Relaxed structures from a DFT study of interstitial H at the P core of the Lomer edge dislocation in GaP (F-43m)

They can include metastable forms and reference structures, such as a clean host or a free molecule. Learned potentials proposed many of the starting structures, and made any amorphous part.

The defect in the dipole's cell (Ga280HP280, net moment 1 μB), relaxed in r2SCAN:
561
Lattice="19.1433 -19.3605 -1.9294 19.1434 19.3605 1.9258 0 0 15.4207" pbc="T T T"
Ga 19.179 -17.3 0.001
P 17.374 -15.867 0
P 21.191 -15.918 -0.001
Ga 19.658 -11.773 -0.001
Ga 23.495 -11.803 -0.002
Ga 15.907 -11.677 -0.002
Ga 12.147 -11.512 -0.001
P 25.494 -10.453 -0.002
P 21.593 -10.388 -0.002
P 10.21 -10.259 -0.001
P 14.077 -10.266 -0.001
P 17.819 -10.342 -0.001
Ga 8.299 -6.417 0
Ga 12.119 -6.418 -0.001
Ga 15.868 -6.315 0
Ga 19.585 -6.226 0
Ga 23.447 -6.209 -0.001
Ga 31.364 -6.163 0.017
Ga 27.402 -6.119 -0.017
P 10.209 -5.162 0
P 6.465 -5.026 0
P 13.953 -5.027 -0.001
P 17.65 -4.842 -0.002
P 21.457 -4.827 -0.004
P 25.35 -4.766 -0.008
P 33.38 -4.783 -0.003
P 29.421 -4.705 0.007
Ga 8.996 -1.19 0
Ga 11.415 -1.191 0
Ga 5.334 -0.79 0.001
Ga 15.074 -0.79 0
Ga 1.486 -0.713 0.002
Ga 18.915 -0.71 0.002
Ga 22.776 -0.661 0.009
Ga 35.899 -0.669 0
Ga 31.968 -0.579 0.003
Ga 26.629 -0.463 0.079
P 18.795 -18.648 1.926
Ga 21.401 -14.551 1.927
Ga 17.588 -14.508 1.927
P 23.409 -13.199 1.926
P 19.546 -13.139 1.927
P 15.835 -13.002 1.926
Ga 10.21 -8.968 1.927
Ga 14.068 -8.972 1.927
Ga 17.821 -9.002 1.927
Ga 21.597 -8.998 1.926
Ga 25.488 -9.018 1.924
P 8.277 -7.707 1.927
P 12.142 -7.707 1.927
P 15.945 -7.629 1.927
P 19.686 -7.594 1.927
P 23.528 -7.612 1.926
P 27.422 -7.554 1.919
Ga 10.208 -3.882 1.927
Ga 6.58 -3.718 1.928
Ga 13.835 -3.718 1.927
Ga 17.457 -3.485 1.926
Ga 21.272 -3.453 1.925
Ga 25.212 -3.365 1.92
Ga 33.5 -3.381 1.922
Ga 29.381 -3.232 1.902
P 8.452 -2.429 1.927
P 11.963 -2.429 1.927
P 4.924 -2.128 1.928
P 15.49 -2.128 1.926
P 19.273 -2.063 1.925
P 23.127 -2.029 1.925
P 35.573 -2.034 1.924
P 27.134 -1.916 1.906
P 31.572 -1.933 1.922
Ga 7.862 1.834 1.928
Ga 12.548 1.834 1.928
Ga 3.893 2.014 1.929
Ga 16.515 2.016 1.929
Ga 20.369 2.067 1.932
Ga 34.539 2.12 1.928
Ga 27.698 2.577 1.925
Ga 30.997 2.558 1.917
P 10.205 2.988 1.928
P 5.994 3.333 1.928
P 14.416 3.333 1.928
P 18.359 3.445 1.928
P 22.16 3.517 1.938
P 25.751 3.772 1.929
P 32.941 3.759 1.923
P 29.354 4.114 1.924
Ga 8.271 7.419 1.927
Ga 12.149 7.416 1.928
Ga 16.068 7.552 1.928
Ga 19.901 7.592 1.928
Ga 23.651 7.69 1.927
Ga 27.415 7.85 1.925
P 10.211 8.883 1.928
P 14.073 8.899 1.929
P 17.966 8.972 1.928
P 21.74 9.022 1.927
P 25.484 9.096 1.926
Ga 23.695 13.047 1.926
Ga 16.132 13.142 1.931
Ga 19.981 13.134 1.928
P 18.11 14.529 1.926
P 21.913 14.518 1.926
Ga 24.128 2.159 1.956
Ga 27.38 -6.119 3.849
P 25.351 -4.765 3.849
P 29.353 -4.649 3.847
Ga 26.775 -0.578 3.849
Ga 19.175 -17.302 3.854
P 17.37 -15.87 3.853
P 21.189 -15.919 3.853
Ga 19.658 -11.772 3.854
Ga 23.496 -11.801 3.853
Ga 15.907 -11.677 3.854
Ga 12.148 -11.512 3.854
P 25.494 -10.451 3.852
P 21.594 -10.387 3.854
P 10.211 -10.258 3.855
P 14.078 -10.265 3.854
P 17.818 -10.342 3.854
Ga 8.298 -6.417 3.855
Ga 12.119 -6.417 3.854
Ga 15.87 -6.313 3.854
Ga 19.588 -6.223 3.854
Ga 23.447 -6.205 3.852
Ga 31.329 -6.127 3.851
P 10.209 -5.161 3.855
P 6.463 -5.026 3.855
P 13.954 -5.026 3.854
P 17.654 -4.842 3.854
P 21.463 -4.827 3.853
P 33.355 -4.774 3.852
Ga 8.997 -1.19 3.855
Ga 11.418 -1.19 3.855
Ga 5.329 -0.791 3.855
Ga 15.084 -0.791 3.854
Ga 1.477 -0.715 3.856
Ga 18.937 -0.713 3.854
Ga 22.821 -0.666 3.854
Ga 35.88 -0.672 3.852
Ga 31.928 -0.579 3.852
P 7.428 0.516 3.855
P 12.985 0.516 3.854
P 3.525 0.667 3.856
P 16.887 0.668 3.853
P 20.761 0.716 3.854
P 24.644 0.792 3.854
P 34.053 0.783 3.852
P 28.227 1.29 3.85
P 30.469 1.285 3.851
Ga 10.206 4.454 3.855
Ga 6.154 4.717 3.855
Ga 14.259 4.715 3.856
Ga 18.156 4.81 3.856
Ga 21.961 4.868 3.864
Ga 25.66 5.094 3.855
Ga 33.041 5.083 3.851
Ga 29.354 5.361 3.853
P 8.248 5.974 3.855
P 12.165 5.971 3.856
P 16.149 6.158 3.856
P 20.005 6.229 3.858
P 23.721 6.366 3.855
P 27.422 6.568 3.854
P 31.286 6.566 3.853
Ga 10.213 10.329 3.855
Ga 14.089 10.32 3.864
Ga 17.967 10.36 3.856
Ga 21.741 10.362 3.854
Ga 25.495 10.39 3.853
P 16.039 11.741 3.858
P 23.617 11.732 3.854
P 12.164 11.773 3.87
P 19.876 11.767 3.855
Ga 18.287 15.905 3.853
Ga 22.102 15.876 3.854
P 20.284 17.296 3.854
P 18.795 -18.648 5.781
Ga 21.401 -14.551 5.78
Ga 17.588 -14.508 5.78
P 23.409 -13.198 5.78
P 19.546 -13.14 5.78
P 15.835 -13.002 5.782
Ga 10.21 -8.967 5.782
Ga 14.068 -8.972 5.782
Ga 17.821 -9.001 5.782
Ga 21.598 -8.997 5.781
Ga 25.486 -9.019 5.78
Ga 29.351 -9.029 5.78
P 8.276 -7.707 5.782
P 12.142 -7.707 5.782
P 15.946 -7.629 5.782
P 19.687 -7.593 5.781
P 23.529 -7.609 5.78
P 27.418 -7.555 5.78
Ga 10.208 -3.882 5.782
Ga 6.58 -3.717 5.782
Ga 13.836 -3.718 5.782
Ga 17.46 -3.484 5.781
Ga 21.279 -3.451 5.781
Ga 25.218 -3.37 5.78
Ga 33.487 -3.376 5.78
Ga 29.354 -3.223 5.78
P 8.452 -2.428 5.782
P 11.963 -2.429 5.782
P 4.922 -2.129 5.783
P 15.493 -2.128 5.781
P 19.278 -2.064 5.781
P 23.138 -2.03 5.781
P 35.565 -2.035 5.78
P 27.147 -1.926 5.78
P 31.557 -1.931 5.78
Ga 7.861 1.833 5.782
Ga 12.552 1.832 5.782
Ga 3.89 2.013 5.783
Ga 16.523 2.013 5.781
Ga 20.382 2.062 5.781
Ga 24.167 2.122 5.781
Ga 34.532 2.116 5.779
Ga 27.698 2.569 5.78
Ga 31 2.565 5.78
P 10.206 2.986 5.782
P 5.992 3.332 5.782
P 14.42 3.33 5.782
P 18.369 3.44 5.781
P 22.185 3.497 5.781
P 25.756 3.769 5.78
P 32.944 3.763 5.78
P 29.351 4.113 5.78
Ga 8.269 7.419 5.783
Ga 12.146 7.417 5.783
Ga 16.068 7.551 5.785
Ga 19.897 7.597 5.782
Ga 23.653 7.692 5.781
Ga 27.417 7.851 5.781
P 10.207 8.885 5.783
P 14.072 8.895 5.789
P 17.964 8.974 5.783
P 21.74 9.023 5.782
P 25.485 9.097 5.781
Ga 23.691 13.048 5.781
Ga 16.116 13.149 5.782
Ga 19.972 13.137 5.782
P 18.097 14.531 5.781
P 21.906 14.519 5.781
Ga 19.179 -17.3 7.707
P 17.373 -15.868 7.707
P 21.192 -15.918 7.707
Ga 19.658 -11.773 7.708
Ga 23.496 -11.802 7.708
Ga 15.907 -11.677 7.71
Ga 12.147 -11.513 7.709
P 25.494 -10.451 7.708
P 21.593 -10.388 7.708
P 10.209 -10.259 7.71
P 14.077 -10.266 7.709
P 17.818 -10.342 7.709
Ga 8.298 -6.416 7.71
Ga 12.119 -6.417 7.71
Ga 15.87 -6.313 7.709
Ga 19.588 -6.223 7.708
Ga 23.447 -6.205 7.709
Ga 27.38 -6.119 7.712
Ga 31.329 -6.128 7.709
P 10.208 -5.161 7.71
P 6.463 -5.026 7.71
P 13.954 -5.026 7.709
P 17.654 -4.842 7.709
P 21.463 -4.827 7.709
P 25.352 -4.765 7.712
P 33.355 -4.774 7.708
P 29.353 -4.649 7.714
Ga 8.997 -1.19 7.709
Ga 11.417 -1.19 7.71
Ga 5.329 -0.791 7.71
Ga 15.084 -0.791 7.709
Ga 1.477 -0.715 7.71
Ga 18.937 -0.713 7.708
Ga 22.821 -0.666 7.708
Ga 35.88 -0.672 7.707
Ga 26.775 -0.578 7.712
Ga 31.928 -0.579 7.708
P 7.428 0.516 7.71
P 12.985 0.516 7.709
P 3.525 0.667 7.71
P 16.887 0.667 7.709
P 20.76 0.716 7.708
P 24.644 0.792 7.708
P 34.053 0.783 7.707
P 28.227 1.29 7.71
P 30.469 1.285 7.709
Ga 10.206 4.453 7.709
Ga 6.153 4.716 7.709
Ga 14.259 4.714 7.708
Ga 18.158 4.807 7.707
Ga 21.961 4.867 7.699
Ga 25.66 5.094 7.706
Ga 33.041 5.083 7.709
Ga 29.354 5.36 7.708
P 8.248 5.973 7.709
P 12.164 5.97 7.709
P 16.152 6.153 7.708
P 20.006 6.228 7.705
P 23.721 6.365 7.707
P 27.422 6.568 7.708
P 31.286 6.566 7.707
Ga 14.077 10.335 7.709
Ga 17.962 10.362 7.71
Ga 21.738 10.363 7.708
Ga 25.494 10.391 7.708
P 16.031 11.747 7.71
P 23.615 11.733 7.708
P 12.143 11.799 7.709
P 19.872 11.768 7.709
Ga 18.28 15.906 7.709
Ga 22.098 15.876 7.709
P 20.28 17.295 7.709
P 18.806 -18.645 9.635
Ga 21.401 -14.551 9.635
Ga 17.587 -14.508 9.636
P 23.409 -13.199 9.635
P 19.546 -13.14 9.636
P 15.834 -13.003 9.638
Ga 10.209 -8.968 9.637
Ga 14.067 -8.972 9.636
Ga 17.821 -9.002 9.636
Ga 21.597 -8.999 9.635
Ga 25.488 -9.019 9.637
P 8.276 -7.708 9.637
P 12.142 -7.708 9.637
P 15.945 -7.629 9.636
P 19.686 -7.594 9.635
P 23.528 -7.612 9.635
P 27.422 -7.554 9.641
Ga 10.207 -3.882 9.637
Ga 6.58 -3.718 9.637
Ga 13.835 -3.718 9.637
Ga 17.457 -3.484 9.636
Ga 21.272 -3.453 9.637
Ga 25.212 -3.365 9.641
Ga 33.5 -3.381 9.638
P 8.452 -2.428 9.636
P 11.963 -2.429 9.637
P 4.924 -2.128 9.638
P 15.49 -2.128 9.637
P 19.273 -2.063 9.637
P 23.127 -2.029 9.637
P 35.573 -2.035 9.635
P 31.572 -1.933 9.638
Ga 7.862 1.833 9.637
Ga 12.548 1.833 9.636
Ga 3.893 2.014 9.637
Ga 16.516 2.015 9.634
Ga 20.37 2.066 9.631
Ga 34.539 2.12 9.631
Ga 24.128 2.159 9.606
Ga 27.698 2.577 9.636
Ga 30.997 2.558 9.643
P 10.205 2.987 9.636
P 5.994 3.333 9.637
P 14.416 3.332 9.636
P 18.36 3.443 9.635
P 22.16 3.517 9.625
P 25.752 3.772 9.632
P 32.941 3.759 9.637
P 29.354 4.114 9.636
Ga 8.269 7.419 9.636
Ga 12.146 7.416 9.636
Ga 16.069 7.55 9.633
Ga 19.901 7.591 9.634
Ga 23.651 7.689 9.634
Ga 27.415 7.85 9.635
P 10.207 8.885 9.636
P 14.073 8.894 9.63
P 17.966 8.971 9.635
P 21.74 9.022 9.635
P 25.484 9.096 9.635
Ga 23.691 13.048 9.636
Ga 16.116 13.149 9.637
Ga 19.972 13.137 9.636
P 18.097 14.531 9.637
P 21.906 14.519 9.636
Ga 29.381 -3.233 9.658
P 27.134 -1.916 9.655
Ga 31.364 -6.163 11.543
Ga 26.629 -0.463 11.482
P 24.559 0.847 11.531
P 12.164 11.773 11.549
Ga 19.179 -17.3 11.564
P 17.373 -15.868 11.564
P 21.192 -15.918 11.563
Ga 19.658 -11.773 11.564
Ga 23.495 -11.803 11.563
Ga 15.907 -11.676 11.564
Ga 12.147 -11.512 11.564
P 25.494 -10.453 11.563
P 21.593 -10.388 11.563
P 10.209 -10.26 11.565
P 14.077 -10.265 11.564
P 17.819 -10.341 11.564
Ga 8.299 -6.418 11.565
Ga 12.119 -6.418 11.564
Ga 15.868 -6.315 11.563
Ga 19.585 -6.226 11.562
Ga 23.447 -6.209 11.561
Ga 27.403 -6.119 11.577
P 10.209 -5.162 11.565
P 6.465 -5.026 11.565
P 13.953 -5.027 11.564
P 17.65 -4.842 11.564
P 21.457 -4.827 11.565
P 25.35 -4.766 11.568
P 33.381 -4.783 11.563
P 29.422 -4.705 11.554
Ga 8.996 -1.19 11.564
Ga 11.415 -1.191 11.564
Ga 5.334 -0.79 11.565
Ga 15.074 -0.79 11.563
Ga 1.486 -0.713 11.564
Ga 18.915 -0.71 11.561
Ga 22.776 -0.661 11.554
Ga 35.899 -0.669 11.559
Ga 31.968 -0.579 11.557
P 7.43 0.518 11.565
P 12.979 0.518 11.564
P 3.531 0.668 11.565
P 16.874 0.671 11.563
P 20.735 0.723 11.561
P 34.072 0.788 11.559
P 28.214 1.294 11.565
P 30.464 1.263 11.566
Ga 10.206 4.454 11.564
Ga 6.154 4.716 11.565
Ga 14.258 4.715 11.563
Ga 18.154 4.81 11.563
Ga 21.961 4.866 11.56
Ga 25.655 5.093 11.56
Ga 33.04 5.082 11.564
Ga 29.351 5.361 11.563
P 8.248 5.974 11.564
P 12.165 5.971 11.564
P 16.148 6.158 11.563
P 20.005 6.227 11.563
P 23.719 6.366 11.562
P 27.418 6.567 11.563
P 31.285 6.565 11.563
Ga 10.213 10.328 11.564
Ga 14.089 10.319 11.555
Ga 17.968 10.358 11.562
Ga 21.741 10.361 11.562
Ga 25.494 10.389 11.563
P 16.039 11.74 11.561
P 23.616 11.732 11.563
P 19.876 11.766 11.562
Ga 18.287 15.905 11.565
Ga 22.102 15.876 11.564
P 20.284 17.296 11.564
P 18.806 -18.645 13.493
Ga 21.401 -14.551 13.492
Ga 17.587 -14.508 13.492
P 23.409 -13.199 13.491
P 19.546 -13.14 13.491
P 15.834 -13.003 13.491
Ga 10.209 -8.968 13.492
Ga 14.068 -8.972 13.492
Ga 17.821 -9.001 13.492
Ga 21.597 -8.998 13.491
Ga 25.486 -9.023 13.491
P 8.276 -7.707 13.493
P 12.142 -7.708 13.492
P 15.946 -7.629 13.492
P 19.686 -7.593 13.491
P 23.53 -7.612 13.491
P 27.426 -7.567 13.491
Ga 10.206 -3.883 13.492
Ga 6.585 -3.719 13.492
Ga 13.826 -3.72 13.492
Ga 17.432 -3.486 13.491
Ga 21.209 -3.454 13.491
Ga 25.047 -3.388 13.491
Ga 33.604 -3.389 13.49
Ga 29.69 -3.316 13.491
P 8.454 -2.428 13.492
P 11.958 -2.429 13.493
H 28.064 -2.283 13.49
P 4.934 -2.127 13.493
P 15.475 -2.126 13.492
P 19.235 -2.057 13.492
P 23.035 -2.02 13.491
P 35.636 -2.031 13.49
P 31.735 -1.936 13.49
P 26.648 -1.667 13.491
Ga 7.862 1.834 13.493
Ga 12.547 1.834 13.492
Ga 3.893 2.015 13.493
Ga 16.514 2.016 13.492
Ga 20.366 2.067 13.491
Ga 34.537 2.12 13.49
Ga 24.137 2.154 13.491
Ga 27.693 2.577 13.491
Ga 30.991 2.554 13.491
P 10.205 2.988 13.492
P 5.994 3.333 13.493
P 14.415 3.333 13.492
P 18.358 3.445 13.492
P 22.163 3.511 13.492
P 25.75 3.774 13.491
P 32.937 3.756 13.49
P 29.351 4.114 13.491
Ga 8.271 7.419 13.492
Ga 12.148 7.416 13.491
Ga 16.067 7.552 13.491
Ga 19.9 7.592 13.491
Ga 23.651 7.69 13.491
Ga 27.414 7.849 13.491
P 10.211 8.883 13.491
P 14.072 8.898 13.49
P 17.966 8.972 13.491
P 21.74 9.022 13.491
P 25.483 9.096 13.491
Ga 23.695 13.046 13.49
Ga 16.133 13.141 13.488
Ga 19.981 13.133 13.49
P 18.11 14.529 13.492
P 21.913 14.518 13.491
P 7.431 0.518 15.421
P 12.979 0.518 15.42
P 3.531 0.669 15.422
P 16.874 0.671 15.421
P 20.734 0.724 15.422
P 34.072 0.788 15.421
P 28.214 1.294 15.416
P 30.464 1.263 15.415
Ga 10.206 4.454 15.42
Ga 6.154 4.717 15.421
Ga 14.258 4.716 15.42
Ga 18.154 4.81 15.421
Ga 21.961 4.867 15.423
Ga 25.655 5.093 15.422
Ga 33.04 5.082 15.416
Ga 29.351 5.361 15.418
P 8.248 5.973 15.42
P 12.165 5.972 15.42
P 16.148 6.158 15.42
P 20.005 6.228 15.42
P 23.719 6.366 15.419
P 27.418 6.567 15.419
P 31.285 6.566 15.418
Ga 10.221 10.325 15.42
Ga 14.087 10.326 15.42
Ga 17.968 10.359 15.42
Ga 21.741 10.361 15.419
Ga 25.494 10.389 15.419
P 16.04 11.742 15.42
P 23.617 11.732 15.419
P 12.161 11.785 15.42
P 19.877 11.767 15.419
Ga 18.329 15.902 15.419
Ga 22.118 15.874 15.419
P 20.309 17.298 15.419
P 24.559 0.847 15.452
